1. η2-AlCu [C2/m], +2.4% biaxial strain in the (100) plane, other dimensions held: r²SCAN density of states within about 0.2 eV of the Fermi level 0.210 states/eV per atom
2. Cs2SnBr6 [Fm-3m]: rVV10 (remark: doubtful) hole mass (harmonic mean over directions) 1.064 m_e
3. FeNi2Cu [R3m]: EAM (force field) volume 11.3 Å³/atom
4. HfZrGe2 [P4/mmm]: PBE lowest optical phonon at the zone centre (negative if imaginary) 81.51 cm⁻¹
5. CdHgZnS3 [Cm]: r²SCAN volume 23.5 Å³/atom
6. SrV2O6 [Fm-3m]: r²SCAN formation energy -2.67 eV/atom
7. Fe4Co3Mn [P4/mmm]: AM05 volume 10.9 Å³/atom
8. monoclinic HfO2 [P21/c], at 3 GPa: PBEsol longest distance from O to its first shell of neighbours 2.202 Å, change in volume -1.639 %